Simulation summary

We ran r2SCAN+rVV10 on an adsorbed W4 cluster on the basal plane of monolayer 1T-HfS<sub>2</sub> (lowest-energy non-flat-lying structure) and found that its shortest W-W distance in the cluster is 2.40 Å, its min. distance to a surface sulfur atom is 2.39 Å, its Bader net charge on the supported cluster (positive = electron-deficient) is 1.88 e, its net spin magnetization of the cluster by Hirshfeld partitioning is 0.0 μ_B and its adhesion energy from a single-point free-cluster reference at the supported geometry (positive if bound) is 8.87 eV.

We ran HSE06-D3(BJ)//r2SCAN+rVV10 on the reaction O-H* + Hf(NMe2)4 → O-Hf(NMe2)3* + HNMe2 (first ligand exchange) on β-Si<sub>3</sub>N<sub>4</sub>(0001), surface coverage 6.0 OH nm⁻² and 6.0 NH nm⁻² (surface cell area 1.50 nm²) (remark: r2SCAN+rVV10 missed its lab check on barriers; no saddle was found; the barrier from the intact adsorbed state is unknown) and found that its overall energy barrier including desorption (largest rise from any state to a later one) is 0.29 eV.

When the gas-phase dissociative ionization e⁻ + Me2SO → CH3SO + CH3⁺ + 2 e⁻ (parent molecule: dimethyl sulfoxide) is calculated with r2SCAN-D4//ωB97X-D3(BJ) (remark: not checked against measurements), the E<sub>th</sub> (thermochemical, 0 K) is 12.14 eV.

We ran CCSD(T)//ωB97X-D3(BJ) on electron-impact ion-pair formation from gas-phase SbI<sub>2</sub> giving SbI⁺ and I⁻ (remark: not checked against measurements) and found that its E<sub>th</sub> (thermochemical, 0 K) is 6.95 eV.

When CH3C(CH3)O adsorbed on Mo(110) is calculated with r2SCAN+rVV10//rev-vdW-DF2 (remark: the same calculation in rev-vdW-DF2 missed its lab check on binding energies), the free energy of adsorption with harmonic vibrational contributions at 200 °C and 10 Pa is -0.78 eV, the free energy of adsorption with harmonic vibrational contributions at 300 °C and 10 Pa is -0.49 eV and the free energy of adsorption with harmonic vibrational contributions at 400 °C and 10 Pa is -0.21 eV.

We ran rev-vdW-DF2 on the CH<sub>3</sub>C(O)<sub>2</sub>CHC(CH<sub>3</sub>)O* fragmentation step giving CH<sub>3</sub>C(CH)O* + CH<sub>3</sub>C(O)O* on an Rh(111) slab (remark: not checked against measurements) and found that its energy of reaction with all species adsorbed separately is -1.40 eV.

We ran r²SCAN on an O atom (bonded to 2 In, 1 Ga and 1 Zn; 2.72 Å from the defect) at an O vacancy (charge +2; the missing O was bonded to 1 In, 2 Ga and 1 Zn; nearest metals In at 2.2 Å, Zn at 2.4 Å, Ga at 2.5 Å, Ga at 2.8 Å and In at 3.1 Å) in amorphous InGaZnO4 (cooled at 3 K/ps) (remark: such values missed their lab check; a learned potential made the glass) and found that its nuclear quadrupole coupling constant C_Q of ¹⁷O is -3.93 MHz and its asymmetry parameter η of the electric field gradient tensor is 0.44.

We ran HSE06 ΔSCF on r2SCAN geometries on a Si<sub>Y</sub> center in bixbyite yttrium oxide (charge -1, on the Y site with 6 O at 2.25 to 2.33 Å, atom: Y with 6 O at 2.25 to 2.47 Å and 1 Si at 2.90 Å, 2.9 Å from the defect) (remark: such values missed their lab check, which had only other elements) and found that its yttrium 3d core-electron binding energy minus its value at the same site in the defect-free lattice is -0.54 eV and its Y 3d XPS chemical shift vs. the mean of all yttrium sites in the defect-free crystal is -0.46 eV.

We ran r2SCAN+rVV10 on the etch step (*O)SiCl3 + HCl(g) + H2O(g) → *OH + H2O(g) + SiCl4(g) (HCl breaking the last Si-O back bond, with H2O as the proton's relay; once the site has reacted with 1 HCl) on low-quartz SiO<sub>2</sub> (0001) surface covered with geminal silanols at 9.7 OH groups per nm² (1.44 nm² supercell) and found that its HOMO level of the slab before the etch step (E<sub>vac</sub> = 0) is -8.04 eV, its slab LUMO energy vs. vacuum before the reaction step is -1.72 eV, its highest occupied energy level of the slab relative to vacuum after the reaction step and removal of any gaseous product is -8.14 eV and its bottom of the slab's unoccupied states relative to vacuum at the end of the step, with any evolved gas removed is -1.89 eV.

We ran DD-r2SCAN on a Ru<sub>i</sub> center in m-hafnium oxide (net spin moment: 0 μB for charge 0, 1 μB for charge -1, metastable defect configuration for charge 0) (remark: a lower electronic state was found; one charge is never the lowest (negative U); such values missed their lab check) and found that its lattice relaxation energy in charge state 0, starting from the relaxed structure of charge state -1 is 1.63 eV, its Huang–Rhys factor S for relaxation in charge state 0 from the geometry of charge state -1 is 45, its ħω_eff, charge state q = 0, along the 0/-1 configuration coordinate is 32 meV, its lattice relaxation energy in charge state -1, starting from the relaxed structure of charge state 0 is 1.58 eV, its Huang–Rhys factor S for relaxation in charge state -1 from the geometry of charge state 0 is 56 and its ħω_eff, charge state q = -1, along the 0/-1 configuration coordinate is 25 meV.

When an S atom (in F3S; bonded to 3 F, and to Ru of the surface) of reacted SF6 (split into F3S (on Ru) and 3 × F (on Ru)) on adsorbate-free Ru (0001) facet (coverage = 0.99/nm2) is calculated with PBEsol ΔSCF on r2SCAN+rVV10 geometries (remark: its lab check passed, but had no case like this; other products may be lower), the S 2p3/2 BE (vs. E<sub>F</sub>, one-point calibration to experiment) is 166.99 eV.

When the reaction [C4H9O3P]H* + MoF6 → [C4H9O3P]MoF5* + HF at a full inhibitor layer of butylphosphonic acid (bound by BuPO3H2 + OH* → PC4H10O3* + H2O; 5.4 per nm²), less one molecule per cell, on amorphous Al<sub>2</sub>O<sub>3</sub> surface with an OH density of 7.2 nm⁻² (at a gas pressure of 10 Pa, in a 1.11 nm² simulation cell) is calculated with transition-state theory on r2SCAN+rVV10 (remark: not checked against measurements; from a constrained structure, not a true saddle; one patch of a glass that a learned potential made; the reference layer relaxed to a lower form; the slab has a lower form; with estimated vibrations), the Arrhenius activation energy referenced to the adsorbed state at 400 °C is 0.62 eV, the log10(A / s⁻¹) for the reaction from the adsorbed state at 400 °C is 9.8, the lg(k/s⁻¹) for the reaction starting from the adsorbed state, 400 °C is 5.2 and the log10 γ (γ = reaction probability per collision) at 400 °C is -3.9.

We ran rev-vdW-DF2 on a 5-layer stack of WSe2 in AbA BaB CbC BaB AbA stacking (bottom-up stacking notation, uppercase anions) (remark: not checked against measurements) and found that its interlayer gap d between layers 1 and 2 from the bottom, measured between facing atomic planes is 3.176 Å, its interlayer gap d between layers 2 and 3 from the bottom, measured between facing atomic planes is 3.186 Å, its interlayer gap d between layers 3 and 4 from the bottom, measured between facing atomic planes is 3.186 Å and its interlayer gap d between layers 4 and 5 from the bottom, measured between facing atomic planes is 3.176 Å.

When AlN in the NaCl (B1) structure containing 4.17% calcium and 2.08% tantalum on the metal sites (0 GPa, Al<sub>45</sub>Ca<sub>2</sub>TaN<sub>48</sub> quasirandom supercell, single configuration) is calculated with r²SCAN (remark: the same calculation in r2SCAN+rVV10 missed its lab check), the ΔE vs. wurtzite (B4) is 337.8 meV per formula unit.

We ran ωB97X-D3(BJ) on gaseous ZrCp(NMe2)2⁻ (singlet, anion of: (cyclopentadienyl)bis(dimethylamido)zirconium) (remark: a ground state's spin is unsure; more diffuse functions might bind the anion more; the ion is at best metastable) and found that its Zr Hirshfeld charge is 0.24 e, its Hirshfeld partial charge on the cyclopentadienyl (Cp) ligand is -0.51 e, its Hirshfeld charge of the most electron-rich dimethylamido ligand is -0.39 e and its highest Hirshfeld charge on an NMe2 ligand is -0.35 e.

When [Co(OH)(H<sub>2</sub>O)<sub>5</sub>]+ in aqueous media (spin-3/2 octahedral complex) is calculated with ωB97M-V/SMD//B3LYP-D4 with no outer waters, the Co partial atomic charge (IAO) is 1.40 e, the IAO group charge averaged over the water ligands is 0.08 e, the q<sub>IAO</sub>(OH ligand) is -0.78 e, the highest IAO charge on any H atom is 0.432 e and the spin population ρ<sub>s</sub>(Co) is 2.77.

When layered hexagonal (held flat) GaN with Dy on 8.33% of the cation sites (stress-free, one quasi-random Ga44Dy4N48 cell) is calculated with r2SCAN+rVV10, the mean Bader charge on Ga atoms is 1.69 e, the mean Bader charge on Dy atoms is 1.91 e and the mean Bader charge on N atoms is -1.71 e.

When rutile TiO2 with 1 Zr for Ti in 8 formula units ((101) film clamped to the lattice of SnO2, space group P1) is calculated with HSE06 on r2SCAN+rVV10 geometries (remark: not checked against measurements; for one orientation of the dopants), the theoretical energy gap is 3.67 eV.

We ran rev-vdW-DF2 on gaseous PbBr2 (from the crystal with space group Pnma, 4 formula units per primitive cell) and found that its total dipole moment μ<sub>tot</sub> is 4.07 D and its lowest harmonic vibrational frequency is 61 cm-1.

When the gas-phase reaction VO(OtBu)3 → VO(OH)(OtBu)2 + Me2C=CH2 is calculated with PBE0-D3(BJ) (remark: not checked against measurements), the enthalpy of reaction at 298 K is 83.0 kJ/mol and the reaction entropy at 298 K and 1 bar is 200 J/(mol K).

When the band of the torsion of SiH2 bonded to Si (mixed with the motion of the slab's own bonds; the lower in wavenumber of 2 such; one mode per cell) at the reacting site after the step Si2H6(g) → Si2H5* + H* (at the two atoms of one dimer (bare Si and bare Ge)) on clean Si(001)-2×1 (2.4 nm² cell) is calculated with GGA-PBEsol (remark: not checked against measurements; the product may have lower forms; less sure, as it couples to atoms that were held), the surface-normal component of the infrared intensity per cell is 0.1 km/mol.

We ran r2SCAN+rVV10 on Y-doped, O-deficient anatase TiO<sub>2</sub> (2 Y_Ti + 1 V_O in 12 f.u.) (relaxed to zero stress, lowest-energy configuration sampled) (remark: this method missed its lab check; the rutile cell can't hold a distortion that may lower it; these methods wrongly put other TiO2 phases below rutile) and found that its ΔE<sub>tot</sub> w.r.t. the rutile-type phase is -14.4 meV per formula unit.

We ran r2SCAN+rVV10 on the reaction P-O + NH3 → P-NH2 + H-O of one molecule with one P-O bond in borophosphosilicate glass (BPSG) with 3 B and 2 P atoms per 14 Si atoms (Si<sub>28</sub>B<sub>6</sub>P<sub>4</sub>O<sub>75</sub> cell) (for cleavage of one typical 1.57 Å bond between the P under attack (bound to 4 O) and the departing O (bound to 1 P and 1 Si, bond angle 138°)) (remark: barely checked against measurements; the glass is a bond-switching model; probably about 0.2 eV too low, to judge by coupled cluster on molecules; the highest of 2 saddles; the H passes by way of another atom; a higher saddle may lie on the way) and found that its energy of the transition state with respect to the separated reactants (free molecule and glass) is 1.39 eV.

When one K atom on a substrate-free 1T-TiS<sub>2</sub> single layer with an isolated S vacancy in the upper atomic plane of S is calculated with RPBE on r2SCAN+rVV10 geometries (remark: not checked against measurements), the permeation barrier through the sheet from the upper side, relative to the adsorption site where the atom lands is 4.60 eV and the through-sheet diffusion barrier from below, starting at the landing site is 4.58 eV.

When a step running parallel to [011] on Al-terminated (100) terraces of ruthenium aluminide (space group Pm-3m) (unreconstructed, one layer high, from the vicinal (2 -1 1) surface with terraces 4.2 Å wide, second lowest-energy edge termination in PBEsol at midway chemical potentials, whose least coordinated atom is Al with 4 neighbours, with 1 more Al atom per period than the crystal and its terraces would have, for the Ru atom with 11 neighbours within 3.09 Å) is calculated with GGA-PBEsol, the displacement Δz from the ideal bulk site along the outward normal of the vicinal surface is 0.04 Å, the average change from bulk in the lengths of bonds to neighboring atoms is -1.1 % and the occupied d-band center relative to the Fermi level is -2.63 eV.

We ran DD-RSH-CAM on a Zn dopant on a B site in zinc-blende BP (remark: a charge may not be stable; this method missed its lab check) and found that its most positive thermodynamically stable charge state is 1 e and its lowest value of q among the stable charge states is -1 e.

We ran PBE0-D3(BJ) on r2SCAN+rVV10 geometries on one Ne atom in a-SiC:H with 42 at.% H (modeled as Si<sub>40</sub>C<sub>44</sub>H<sub>60</sub>) (lowest-energy interstitial site of one cell, centre 2.93 Å from the nearest pristine host atom, shortest contact with the host Ne···H 2.93 Å) (remark: not checked against measurements; the glass is a bond-switching model) and found that its solution energy (relative to the free gas, negative if bound) is -0.10 eV.

When a surface Ta atom (bonded to H and 5 N; 0.5 Å below the adsorbate-free surface's top heavy atom) beside reacted H2S (split into SH (on Ta) and H (on Ta)) on uncovered, distorted (100) face of TaN in its cubic phase (coverage = 0.65/nm2) is calculated with RPBE ΔSCF on r2SCAN+rVV10 geometries (remark: its lab check passed, but had no case like this; the thin slab distorts; the surface is metastable, as it has a lower form; the slab is probably too thin, so it may be 0.4 eV off; its calibration, in a metal, may not carry over; other products may be lower), the Ta 4f7/2 BE (vs. E<sub>F</sub>, one-point calibration to experiment) is 23.68 eV.

When an isolated S⁰–Mo⁰ atom pair (lowest electronic state found, relative to the separated-atom limit) is calculated with scalar-relativistic ωB97M-V (remark: not checked against measurements), the pair potential V(r) at r = 1.1 Å is 68.82 eV, the pair potential V(r) at r = 1.2 Å is 43.53 eV, the pair potential V(r) at r = 1.3 Å is 26.62 eV, the pair potential V(r) at r = 1.4 Å is 15.15 eV, the pair potential V(r) at r = 1.5 Å is 7.710 eV and the pair potential V(r) at r = 1.6 Å is 2.922 eV.

When the band of the rock of CH3 bonded to Si (mixed with the antisymmetric Si-C stretch of CH3 bonded to Si; the 2nd highest in wavenumber of 3 such; 2 modes per cell) at the reacting site after the step O-H* + SiMe3(NMe2) → O-SiMe3* + HNMe2 on OH/H-terminated Ge(100)-(2×1) (one of each per dimer, all OH on the same side of the dimer row) (1.3 nm² supercell) is calculated with r2SCAN+rVV10 (remark: the product may have lower forms), the intensity-weighted average harmonic wavenumber is 756 cm-1 and the harmonic frequency ω of the deuterated analog (D for H) is 620 cm-1.

We ran PBE0-D3(BJ)//ωB97X-D3(BJ) on CHFCl → CHCl + F (gas phase) (remark: not checked against measurements; a ground state's spin is unsure) and found that its energy required to break the bond at T = 0 K is 5.05 eV.

When wurtzite AlN alloyed with Ca and Ge at 8.33% and 8.33% of the cation sites, respectively (zero external stress, random alloy modelled by one Al<sub>40</sub>Ca<sub>4</sub>Ge<sub>4</sub>N<sub>48</sub> SQS, no domain walls) is calculated with r2SCAN+rVV10, the clamped-ion e33 is -0.45 C/m², the internal-strain term of e33 is 1.89 C/m² and the elastic stiffness coefficient C33, clamped-ion contribution is 441 GPa.